Simulation summary

PBEsol+DMFT predicts that hexagonal MoSiC2 [P6_3mc] has a largest lasting moment of a d shell in the paramagnet of 0.131 μB, a largest instantaneous moment of a d shell of 1.744 μB and a mass enhancement of the quasiparticles of 1.117.
PBEsol+DMFT predicts that cubic MnIr2Ga [Fm-3m] has a largest lasting moment of a d shell in the paramagnet of 3.665 μB and a largest instantaneous moment of a d shell of 3.815 μB.
PBEsol+DMFT gives Ti2AlN [R-3m] a largest lasting moment of a d shell in the paramagnet of 0.122 μB, a largest instantaneous moment of a d shell of 1.552 μB and a mass enhancement of the quasiparticles of 1.194.
PBEsol+DMFT gives TaRh2Zn [I4/mmm] a largest lasting moment of a d shell in the paramagnet of 0.009 μB, a largest instantaneous moment of a d shell of 1.194 μB and a mass enhancement of the quasiparticles of 1.047.
PBEsol+DMFT predicts that AuCd-type MoPt has a largest lasting moment of a d shell in the paramagnet of 0.097 μB, a largest instantaneous moment of a d shell of 1.758 μB and a mass enhancement of the quasiparticles of 1.085.
PBEsol+DMFT predicts that trigonal La2Pd3NiAl2 [P3m1] has a largest lasting moment of a d shell in the paramagnet of 0.062 μB, a largest instantaneous moment of a d shell of 0.994 μB and a mass enhancement of the quasiparticles of 1.066.
PBEsol+DMFT gives Pt2Rh3Au4 [Fmm2] a largest lasting moment of a d shell in the paramagnet of 0.362 μB, a largest instantaneous moment of a d shell of 1.294 μB and a mass enhancement of the quasiparticles of 1.306.
PBEsol+DMFT gives cubic NbRu2Al [Fm-3m] (+1% uniaxial strain along [111]) a largest lasting moment of a d shell in the paramagnet of 0.076 μB and a largest instantaneous moment of a d shell of 1.651 μB.